According to r2SCAN on HSE06 geometries, the (Ca(Ga) + Mn(Ga)) complex in α-GaN (charge -1, spin 2, about Cs symmetry, nucleus: Ca with 4 N at 2.22 to 2.26 Å, part of the defect, 3.15 Å from the atom with the most spin) (remark: the isotropic part lacks core polarization) has a ⁴³Ca Fermi-contact hyperfine constant of -0.04 MHz and an anisotropic ⁴³Ca hyperfine constant b (A∥ = a + 2b) of -0.15 MHz.
According to HSE06 hybrid DFT, the (Ca(Al) + Ca(Al)) complex in wurtzite AlN (charge 0, spin 1, about C1 symmetry, nucleus: Ca with 5 N at 2.16 to 2.70 Å, part of the defect, 2.27 Å from the atom with the most spin) (remark: the isotropic part lacks core polarization) has a ⁴³Ca Fermi-contact hyperfine constant of -5.80 MHz and an anisotropic ⁴³Ca hyperfine constant b (A∥ = a + 2b) of -4.33 MHz.